DFT results

rev-vdW-DF2 run on CH3OH on Cl/Mo(110) at an Cl precoverage of 5.3 atoms/nm², 1.12 nm² surface supercell finished: shortest O-Mo distance (adsorbate O, surface Mo) = 2.24 Å, C-H bond length of the adsorbed species = 1.10 Å, C-O bond length of the adsorbed species = 1.44 Å, O-H bond length of the adsorbed species = 0.99 Å